{"compound": "interstitial Ru in amorphous Ge2As3Se5", "system": "energetically preferred site of each cell, arithmetic mean over cells", "method": "r2SCAN+rVV10 on r2SCAN geometries", "remark": "not checked against measurements; a learned potential made the glass; the guest binds to a flaw of the glass in some cells", "trap level E_t − E_v (+/0) [eV]": 0.26, "trap level E_t − E_v (0/−) [eV]": 0.90}
{"compound": "zinc oxide (ZnO)", "system": "complex formed by sulfur on the oxygen site and lithium on the zinc site (S(O)–Li(Zn)), charge-state-specific ground-state geometry", "method": "r2SCAN", "remark": "its two charges lie on unlike sites or axes; one charge would lose its carrier to a band; not checked against measurements", "trap level E_t − E_v (+/−) [eV]": -0.02, "pressure coefficient of the (+1/-1) transition level relative to the valence band maximum [meV/GPa]": -12, "pressure coefficient of E_C − ε(+1/-1) [meV/GPa]": 23}
{"compound": "an extra Rh atom in amorphous In2O3", "system": "mean over cells' lowest sites", "method": "r2SCAN+rVV10 on r2SCAN geometries", "remark": "not checked against measurements; a learned potential made the glass; charge or spin leaves the guest in some cells; a charge between them is left out, as it didn't stay on the guest; inside a band", "trap level E_t − E_v (3+/−) [eV]": 1.40}
{"compound": "luzonite-type Ga0.75Al0.25As", "system": "tantalum on the aluminum site (Ta(Al)), ordered alloy", "method": "HSE06", "remark": "spin-orbit coupling matters here, and is left out; less sure for a partly filled d or f shell; a charge may not be stable", "trap level E_t − E_v (2+/+) [eV]": 0.24, "trap depth E_c − E_t (2+/+) [eV]": 1.43}
{"compound": "hafnon (HfSiO4)", "system": "tantalum on the silicon site (Ta(Si))", "method": "r2SCAN with HSE06 band edges", "remark": "spin-orbit coupling matters here, and is left out; less sure for a partly filled d or f shell; the host's gap may be too narrow; this method missed its lab check", "trap level E_t − E_v (+/0) [eV]": 5.20, "trap depth E_c − E_t (+/0) [eV]": 2.05, "trap level E_t − E_v (0/2−) [eV]": 6.26, "trap depth E_c − E_t (0/2−) [eV]": 0.98}
{"compound": "cassiterite (SnO2)", "system": "complex formed by indium on the tin site and aluminum on the tin site (In(Sn)–Al(Sn)), charge-state-specific ground-state geometry", "method": "HSE06", "remark": "the pair may not be bound; not checked against measurements", "trap level E_t − E_v (−/2−) [eV]": 1.42, "pressure coefficient of the (-1/-2) transition level relative to the valence band maximum [meV/GPa]": 1, "pressure coefficient of E_C − ε(-1/-2) [meV/GPa]": 54}
{"compound": "rhombohedral Bi2Se3", "space_group": "R-3m", "system": "chromium interstitial (Cr(i))", "method": "HSE06", "remark": "a lower state may be missing; spin-orbit coupling matters here, and is left out; less sure for a partly filled d or f shell; a charge may not be stable; this method missed its lab check", "trap level E_t − E_v (3+/2+) [eV]": 0.23, "trap depth E_c − E_t (3+/2+) [eV]": 0.61}
{"compound": "indium gallium zinc oxide (InGaZnO4)", "space_group": "P2/m", "system": "complex formed by lithium on the zinc site and fluorine on the oxygen site (Li(Zn)–F(O)), no cation disorder, O site with first shell of 3 In + 1 Zn at mean distance 2.12 Å, net spin moment 2 μB in charge state +2 and 1 μB in charge state +1", "method": "HISS", "remark": "this method missed its lab check", "trap level E_t − E_v (2+/+) [eV]": 0.43, "trap depth E_c − E_t (2+/+) [eV]": 3.61}
{"compound": "beta-Ga2O3", "space_group": "C2/m", "system": "complex formed by a hydrogen interstitial and a gallium vacancy defect (H(i)–Vac(Ga)), Ga site with 4 O ligands, mean bond length 1.84 Å, net spin moment 2 μB when the charge is +2 and 1 μB when it is +1", "method": "r2SCAN", "remark": "the same atoms are lower as another defect; this method missed its lab check", "trap level E_t − E_v (2+/+) [eV]": 0.22, "trap depth E_c − E_t (2+/+) [eV]": 2.81}
{"compound": "zircon (ZrSiO4)", "system": "arsenic interstitial (As(i))", "method": "r2SCAN with HSE06 band edges", "remark": "a lower state may be missing; an unsure finite-size correction; the host's gap may be too narrow; the guest may have taken a host atom's site", "trap level E_t − E_v (5+/3+) [eV]": 1.70, "trap depth E_c − E_t (5+/3+) [eV]": 4.74, "trap level E_t − E_v (3+/+) [eV]": 3.65, "trap depth E_c − E_t (3+/+) [eV]": 2.80}
{"compound": "ordered Hf0.5Zr0.5O2", "space_group": "P2_1", "system": "platinum on the zirconium site (Pt(Zr)), ordered alloy", "method": "r2SCAN with HSE06 band edges", "remark": "spin-orbit coupling matters here, and is left out; less sure for a partly filled d or f shell; the carriers may be the host's own; a charge may not be stable; the host's gap may be too narrow", "trap level E_t − E_v (3+/+) [eV]": 0.66, "trap depth E_c − E_t (3+/+) [eV]": 5.05}
{"compound": "YAl3N4", "space_group": "Cm, #8", "system": "substitutional Bi on the Al site, atomically ordered alloy, substitution at the 2a Wyckoff site, 4 neighbouring N atoms, average site–N distance 1.96 Å", "method": "G₀W₀@r2SCAN + r2SCAN relaxation energies", "remark": "spin-orbit coupling matters here, and is left out; the host's gap may be too narrow; not converged with the cell's size; not checked against measurements", "trap level E_t − E_v (2+/+) [eV]": 0.87, "trap level E_t − E_v (+/0) [eV]": 1.43}
{"compound": "InAl3P4", "space_group": "P-43m", "system": "Fe on Al's site, an ordered alloy", "method": "HSE06", "remark": "less sure for a partly filled d or f shell; the host's gap may be too narrow; this method missed its lab check", "trap level E_t − E_v (0/−) [eV]": 0.95, "trap depth E_c − E_t (0/−) [eV]": 1.45}
{"compound": "an adatom of Cl on free-standing monolayer MoS2 (2H) under 4% biaxial tension", "method": "HSE06", "remark": "such values missed their lab check", "trap level E_t − E_v (+/0) [eV]": 0.44, "trap depth E_c − E_t (+/0) [eV]": 0.85, "Fermi-level position of the +1/0 charge-state transition, with the vacuum level as zero [eV]": -5.71}
{"compound": "aluminum nitride (AlN)", "system": "palladium on the aluminum site (Pd(Al)), spin state with total moment 3 μB for defect charge 0 and 2 μB for defect charge -1", "method": "HISS", "remark": "this method missed its lab check", "trap level E_t − E_v (0/−) [eV]": 2.79, "trap depth E_c − E_t (0/−) [eV]": 3.83}
{"compound": "tetragonal PbTiO3", "system": "rhodium on the titanium site (Rh(Ti))", "method": "r2SCAN with HSE06 band edges", "remark": "less sure for a partly filled d or f shell; a lower state may be missing; the host's gap is unsure", "trap level E_t − E_v (−/2−) [eV]": 2.34, "trap depth E_c − E_t (−/2−) [eV]": 0.71}
{"compound": "tetragonal BaTiO3", "system": "vanadium on the titanium site", "method": "G₀W₀@r2SCAN + r2SCAN relaxation energies", "remark": "the perfect host is probably unstable at 0 K; less sure for a partly filled d or f shell; the host's gap is unsure; not converged with the cell's size; not checked against measurements", "trap level E_t − E_v (+/0) [eV]": 2.21}
{"compound": "hexagonal La2O3", "space_group": "P-3m1", "system": "nitrogen on the oxygen site (N(O)), μ_tot(q = +6) = 1 μB, μ_tot(q = +5) = 0 μB, q = +5 in a metastable atomic configuration", "method": "r2SCAN", "remark": "it has rearranged away from the named sites; one charge is never the lowest (negative U); an unsure charge correction; one charge would lose its carrier to a band; the host itself traps this carrier about as well; this method missed its lab check", "trap level E_t − E_v (6+/5+) [eV]": -0.65, "trap depth E_c − E_t (6+/5+) [eV]": 4.87}
{"compound": "stibnite Sb2S3", "space_group": "Pnma", "system": "interstitial C", "method": "r2SCAN+rVV10 with HSE06 band edges", "remark": "a lower state may be missing", "trap level E_t − E_v (4+/2+) [eV]": 0.63, "trap depth E_c − E_t (4+/2+) [eV]": 1.20, "trap level E_t − E_v (2+/2−) [eV]": 0.93, "trap depth E_c − E_t (2+/2−) [eV]": 0.90}
{"compound": "zinc-blende GaP", "space_group": "F-43m", "system": "As on Ga's site, net spin 0 μB at charge 0 and 1 μB at charge -1", "method": "r2SCAN", "remark": "this method missed its lab check", "trap level E_t − E_v (0/−) [eV]": 1.83, "trap depth E_c − E_t (0/−) [eV]": 0.01}
{"compound": "zinc-blende ZnS", "space_group": "F-43m", "system": "Ag on Zn's site next to Na on Zn's site, in its lowest form at each charge", "method": "r2SCAN", "remark": "the pair may not be bound; not checked against measurements", "trap level E_t − E_v (−/2−) [eV]": 0.98, "pressure coefficient of the (-1/-2) transition level relative to the valence band maximum [meV/GPa]": 7, "pressure coefficient of E_C − ε(-1/-2) [meV/GPa]": 52}
{"compound": "hafnium oxide (HfO2)", "space_group": "Pca2_1", "system": "complex formed by titanium on the hafnium site and strontium on the hafnium site (Ti(Hf)–Sr(Hf)), charge-state-specific ground-state geometry", "method": "r2SCAN", "remark": "the pair may not be bound; its two charges lie on unlike sites or axes; not checked against measurements", "trap level E_t − E_v (2−/3−) [eV]": 3.68, "pressure coefficient of the (-2/-3) transition level relative to the valence band maximum [meV/GPa]": 24, "pressure coefficient of E_C − ε(-2/-3) [meV/GPa]": -13}
{"compound": "galena (PbS)", "system": "magnesium interstitial (Mg(i))", "method": "DD-RSH-CAM + a hydrogenic model with r2SCAN's band mass", "remark": "a lower state may be missing; spin-orbit coupling matters here, and is left out; this method missed its lab check", "trap level E_t − E_v (2+/+) [eV]": 0.59, "trap depth E_c − E_t (2+/+) [eV]": 0.00, "trap level E_t − E_v (+/0) [eV]": 0.59, "trap depth E_c − E_t (+/0) [eV]": 0.00}
{"compound": "ordered Mg0.75Cd0.25Te", "space_group": "P-43m", "system": "indium on the magnesium site (In(Mg)), ordered alloy", "method": "DD-RSH-CAM", "remark": "spin-orbit coupling matters here, and is left out; a charge may not be stable; this method missed its lab check", "trap level E_t − E_v (+/0) [eV]": 2.63, "trap depth E_c − E_t (+/0) [eV]": 0.72, "trap level E_t − E_v (0/−) [eV]": 2.65, "trap depth E_c − E_t (0/−) [eV]": 0.71}
{"compound": "h-BN", "space_group": "P6_3/mmc", "system": "magnesium on the boron site (Mg(B)), spin state with total moment 2 μB for defect charge +1 and 1 μB for defect charge 0", "method": "HISS", "remark": "it has rearranged away from the named sites; this method missed its lab check", "trap level E_t − E_v (+/0) [eV]": 1.26, "trap depth E_c − E_t (+/0) [eV]": 5.00}
{"compound": "β-Si3N4", "space_group": "P6_3/m", "system": "complex formed by a hydrogen interstitial and magnesium on the silicon site (H(i)–Mg(Si)), charge-state-specific ground-state geometry", "method": "DD-r2SCAN", "remark": "not checked against measurements", "trap level E_t − E_v (0/−) [eV]": 1.29, "pressure coefficient of the (0/-1) transition level relative to the valence band maximum [meV/GPa]": 0, "pressure coefficient of E_C − ε(0/-1) [meV/GPa]": 14}
{"compound": "cubic Sc2O3", "system": "rhodium on the scandium site (Rh(Sc)), site 8a, first coordination shell 6 × O, average site–O distance 2.12 Å", "method": "HSE06", "remark": "less sure for a partly filled d or f shell; the host's gap may be too narrow", "trap level E_t − E_v (−/2−) [eV]": 4.41, "trap depth E_c − E_t (−/2−) [eV]": 1.30}
{"compound": "gallium nitride (GaN)", "system": "complex formed by a gallium vacancy defect and zinc on the gallium site (Vac(Ga)–Zn(Ga)), spin state with total moment 1 μB for defect charge +1 and 0 μB for defect charge 0", "method": "r2SCAN", "remark": "the same atoms are lower as another defect; this method missed its lab check", "trap level E_t − E_v (+/0) [eV]": 0.63, "trap depth E_c − E_t (+/0) [eV]": 1.73}
{"compound": "bixbyite In2O3", "space_group": "Ia-3", "system": "complex formed by nitrogen on the oxygen site and hafnium on the indium site (N(O)–Hf(In)), charge-state-specific ground-state geometry", "method": "r2SCAN", "remark": "the pair may not be bound; its two charges lie on unlike sites or axes; not checked against measurements", "trap level E_t − E_v (2+/+) [eV]": 0.48, "pressure coefficient of the (+2/+1) transition level relative to the valence band maximum [meV/GPa]": -16, "pressure coefficient of E_C − ε(+2/+1) [meV/GPa]": 50}
{"compound": "ordered Ga0.25Al0.75P", "space_group": "P-43m", "system": "nickel interstitial (Ni(i)), ordered alloy", "method": "HSE06", "remark": "a lower state may be missing; less sure for a partly filled d or f shell; this method missed its lab check", "trap level E_t − E_v (+/0) [eV]": 1.10, "trap depth E_c − E_t (+/0) [eV]": 1.20}
{"compound": "Mn adatom on a freestanding 2H-WSe2 monolayer", "method": "r2SCAN+rVV10", "remark": "such values missed their lab check", "trap level E_t − E_v (+/0) [eV]": 1.16, "trap depth E_c − E_t (+/0) [eV]": 0.54, "Fermi-level position of the +1/0 charge-state transition, with the vacuum level as zero [eV]": -4.19}
{"compound": "indium arsenide (InAs)", "system": "cobalt interstitial (Co(i))", "method": "r2SCAN+rVV10 with HSE06 band edges", "remark": "a lower state may be missing; spin-orbit coupling matters here, and is left out; less sure for a partly filled d or f shell; a charge may not be stable; this method missed its lab check", "trap level E_t − E_v (2+/+) [eV]": 0.06, "trap depth E_c − E_t (2+/+) [eV]": 0.36}